DFT results

compound & space group & theory & result & lab value \\
\hline
Li$_{4}$BaCu$_{3}$F$_{12}$ & Im$\bar{3}$, no. 204 & r2SCAN & μ_0M_s 0.16 T & - \\
Sr2NpO4 & Pbam & r2SCAN & μ_0M_s 0.31 T & - \\
rock-salt EuSe & - & r2SCAN+rVV10 & μ_0M_s 1.45 T; spin polarization at the Fermi level 93 % & saturation magnetisation 1.32 T \\
Sr$_{2}$MnO$_{3}$Cl & P4/nmm, no. 129 & r2SCAN+U & μ_0M_s 0.42 T; spin polarization at the Fermi level 100 % & - \\
Li4CeCu3F12 & Im-3, cubic & r2SCAN+U & μ_0M_s 0.17 T; spin polarization at the Fermi level -100 % & - \\
KCo$_{4}$(PO$_{4}$)$_{3}$ & Pnnm, no. 58 & r2SCAN+U & μ_0M_s 0.28 T & - \\
TiCr$_{5}$ & Cmmm, no. 65 & r2SCAN & μ_0M_s 0.25 T; spin polarization at the Fermi level -75 % & - \\
Ti6Zn5Ga & Cmmm & r2SCAN & μ_0M_s 0.006 T; spin polarization at the Fermi level 5 % & - \\
AgV$_{4}$S$_{8}$ & F$\bar{4}$3m, no. 216 & r2SCAN & μ_0M_s 0.26 T; spin polarization at the Fermi level 75 % & - \\
Ti$_{2}$NbCo$_{3}$ & Imma, no. 74 & r2SCAN & μ_0M_s 0.53 T; spin polarization at the Fermi level 58 % & - \\
Fe5Rh4Pd & P4/mmm & r2SCAN & μ_0M_s 1.82 T; spin polarization at the Fermi level -83 % & - \\
C$_{8}$H$_{16}$HgMnN$_{12}$S$_{8}$ & I$\bar{4}$, no. 82 & r2SCAN+rVV10 & μ_0M_s 0.097 T & - \\
Co$_{2}$PdRhO$_{6}$ & R3, no. 146 & r2SCAN+U & μ_0M_s 0.35 T & - \\
Sc$_{5}$GaSb$_{3}$ & Pnma, no. 62 & r2SCAN & μ_0M_s 0.047 T; spin polarization at the Fermi level 45 % & - \\
Ba$_{2}$VS$_{3}$F$_{2}$ & Pnma, no. 62 & r2SCAN & μ_0M_s 0.063 T & - \\
Ag$_{3}$MnF$_{6}$ & P2$_{1}$/c, no. 14 & r2SCAN+U & μ_0M_s 0.34 T & - \\